Calculated properties

With PBEsol+DMFT, we obtain for the (11-20) surface plane of vanadium(II) sulfide (P-6m2) (9.3 Å thick) a maximum dynamically screened moment of a d shell in the paramagnetic state of 1.938 μB and a max. d-shell μ_inst of 2.534 μB.

With PBEsol+DMFT, we obtain for Ir_{Co} in L21 MnCo2Al (sublattice concentration 1/16) a maximum dynamically screened moment of a d shell in the paramagnetic state of 3.228 μB and a max. d-shell μ_inst of 3.452 μB.

With PBEsol+DMFT, we obtain for Ti substituting for Zn in kesterite Cu2ZnGeS4 (I-4) (1 in 4) a maximum dynamically screened moment of a d shell in the paramagnetic state of 1.815 μB and a max. d-shell μ_inst of 2.106 μB.

Calculations on the (001) surface plane of CrNiP (Pnma) (6.7 Å thick) with PBEsol+DMFT (remark: not the ground state) yield a maximum dynamically screened moment of a d shell in the paramagnetic state of 3.659 μB and a max. d-shell μ_inst of 3.859 μB.

Calculations on the (100) surface plane of YNi2Sb2 (P4/nmm) (4.4 Å thick) with PBEsol+DMFT yield a maximum dynamically screened moment of a d shell in the paramagnetic state of 0.112 μB, a max. d-shell μ_inst of 1.000 μB and a quasiparticle mass enhancement of 1.292.

With PBEsol+DMFT, we obtain for the (001) surface plane of K2NbCl2Br4 (C2/m) (11.8 Å thick) a maximum dynamically screened moment of a d shell in the paramagnetic state of 0.936 μB and a max. d-shell μ_inst of 1.640 μB.

With PBEsol+DMFT, we obtain for Sc_{Ca} in CaFeO2Cl (C2/m) (sublattice concentration 1/6) (remark: not the ground state) a maximum dynamically screened moment of a d shell in the paramagnetic state of 4.721 μB and a max. d-shell μ_inst of 4.746 μB.

With PBEsol+DMFT, we obtain for the (10-10) surface plane of Ti6N2O (P-31m) (4.5 Å thick) a maximum dynamically screened moment of a d shell in the paramagnetic state of 0.171 μB, a max. d-shell μ_inst of 1.559 μB and a quasiparticle mass enhancement of 1.237.

With PBEsol+DMFT, we obtain for Re substituting for Ge (site 2 of 2) in hexagonal FeGe (P6/mmm) (1 in 18) a maximum dynamically screened moment of a d shell in the paramagnetic state of 1.089 μB and a max. d-shell μ_inst of 1.948 μB.

With PBEsol+DMFT, we obtain for the (100) surface plane of ScInCrF6 (C2) (5.8 Å thick) a maximum dynamically screened moment of a d shell in the paramagnetic state of 3.920 μB and a max. d-shell μ_inst of 3.948 μB.

Calculations on Co_{Mn} (14-fold site) in TiMn3Ir2Al2 (P-4m2) (sublattice concentration 1/12) with PBEsol+DMFT yield a maximum dynamically screened moment of a d shell in the paramagnetic state of 2.778 μB and a max. d-shell μ_inst of 3.113 μB.

Calculations on Ag_{Ni} (site 1 of 2) in CaNi4O8 (R-3m) (sublattice concentration 1/8) with PBEsol+DMFT yield a maximum dynamically screened moment of a d shell in the paramagnetic state of 1.728 μB and a max. d-shell μ_inst of 1.812 μB.

Calculations on La2Mo2O7 (I41/amd) with PBEsol+DMFT yield a maximum dynamically screened moment of a d shell in the paramagnetic state of 1.729 μB and a max. d-shell μ_inst of 2.174 μB.

With PBEsol+DMFT, we obtain for Rh2Ni2AsP (P4mm) a maximum dynamically screened moment of a d shell in the paramagnetic state of 0.026 μB, a max. d-shell μ_inst of 1.191 μB and a quasiparticle mass enhancement of 1.163.

With PBEsol+DMFT, we obtain for TiCo3 (P63/mmc) a maximum dynamically screened moment of a d shell in the paramagnetic state of 0.367 μB, a max. d-shell μ_inst of 1.619 μB and a quasiparticle mass enhancement of 1.620.

With PBEsol+DMFT, we obtain for Co_{Cr} in Cr2InS4 (I41/amd) (sublattice concentration 1/8) a maximum dynamically screened moment of a d shell in the paramagnetic state of 3.214 μB and a max. d-shell μ_inst of 3.436 μB.

Calculations on Pd4Ni5 (I4/mmm) with PBEsol+DMFT yield a maximum dynamically screened moment of a d shell in the paramagnetic state of 0.562 μB, a max. d-shell μ_inst of 1.056 μB and a quasiparticle mass enhancement of 2.692.

With PBEsol+DMFT, we obtain for Pt4Ni3Sn (I4/mmm) a maximum dynamically screened moment of a d shell in the paramagnetic state of 0.405 μB, a max. d-shell μ_inst of 1.059 μB and a quasiparticle mass enhancement of 1.908.

With PBEsol+DMFT, we obtain for Fe_{Ni} in CoPtNi2 (P4/mmm) (dopant: Fe, 12.5%) a maximum dynamically screened moment of a d shell in the paramagnetic state of 2.465 μB and a max. d-shell μ_inst of 2.736 μB.

Calculations on the (110) surface plane of WMn2Si (Fm-3m) (10.1 Å thick) with PBEsol+DMFT yield a maximum dynamically screened moment of a d shell in the paramagnetic state of 0.966 μB, a max. d-shell μ_inst of 2.167 μB and a quasiparticle mass enhancement of 1.709.

Calculations on Ta substituting for Hf (next to 5 Hf, 4 Rh and 4 Zr) in Hf3ZrRh2 (P4mm) (1 in 12) with PBEsol+DMFT yield a maximum dynamically screened moment of a d shell in the paramagnetic state of 0.088 μB and a max. d-shell μ_inst of 1.229 μB.

With PBEsol+DMFT, we obtain for C_{N} (next to 1 Nb, 3 Ta and 2 V) in Ta2NbVN4 (Pmm2) (sublattice concentration 1/16) a maximum dynamically screened moment of a d shell in the paramagnetic state of 0.131 μB and a max. d-shell μ_inst of 1.688 μB.

Calculations on Ag substituting for V in CaV2O5 (P21/m) (1 in 8) with PBEsol+DMFT yield a maximum dynamically screened moment of a d shell in the paramagnetic state of 0.984 μB and a max. d-shell μ_inst of 1.604 μB.

With PBEsol+DMFT, we obtain for VSnS4 (C2/m) a maximum dynamically screened moment of a d shell in the paramagnetic state of 0.664 μB, a max. d-shell μ_inst of 1.863 μB and a quasiparticle mass enhancement of 1.535.

With PBEsol+DMFT, we obtain for the (100) surface plane of Rb2MnHgCl6 (Fm-3m) (7.2 Å thick) (remark: not the ground state; doubtful: the run may have ended in a false, metastable or unconverged electronic or spin state) a maximum dynamically screened moment of a d shell in the paramagnetic state of 3.330 μB and a max. d-shell μ_inst of 3.528 μB.

With PBEsol+DMFT, we obtain for Mo2RuNiSi2 (R3m) a maximum dynamically screened moment of a d shell in the paramagnetic state of 0.474 μB and a max. d-shell μ_inst of 1.846 μB.

Calculations on Fe2PdMn2Co4 (C2/m) with PBEsol+DMFT yield a maximum dynamically screened moment of a d shell in the paramagnetic state of 1.457 μB, a max. d-shell μ_inst of 2.444 μB and a quasiparticle mass enhancement of 2.503.

With PBEsol+DMFT, we obtain for V3C2 (R-3c) a maximum dynamically screened moment of a d shell in the paramagnetic state of 0.139 μB, a max. d-shell μ_inst of 1.776 μB and a quasiparticle mass enhancement of 1.223.

Calculations on the (10-10) surface plane of Ti2NiAl3 (P63/mmc) (8.8 Å thick) with PBEsol+DMFT yield a maximum dynamically screened moment of a d shell in the paramagnetic state of 0.440 μB, a max. d-shell μ_inst of 1.710 μB and a quasiparticle mass enhancement of 1.333.

With PBEsol+DMFT, we obtain for TiBi (P213) a maximum dynamically screened moment of a d shell in the paramagnetic state of 0.181 μB, a max. d-shell μ_inst of 1.710 μB and a quasiparticle mass enhancement of 1.249.

With PBEsol+DMFT, we obtain for a substitutional vanadium impurity at the indium site in B1 indium(II) selenide (dopant: V, 6.25%) a maximum dynamically screened moment of a d shell in the paramagnetic state of 2.986 μB and a max. d-shell μ_inst of 3.150 μB.

With PBEsol+DMFT, we obtain for TaFe4In (F-43m) a maximum dynamically screened moment of a d shell in the paramagnetic state of 0.972 μB and a max. d-shell μ_inst of 1.993 μB.